Simulation summary

C interstitial at the Σ5 (310)[001] symmetric tilt GB in fcc Cu, boundary area 0.20 nm² per carbon atom, laterally clamped tension normal to the boundary at 0 K, bicrystal with 40 sites, least width 3.6 Å, boundary spacing 12 Å, clean bicrystal length as gauge length, tension counted positive | DFT-r2SCAN | σn at ε = 18%: 15.6 GPa | σn at ε = 18.75%: 15.4 GPa | σn at ε = 19.5%: 12.3 GPa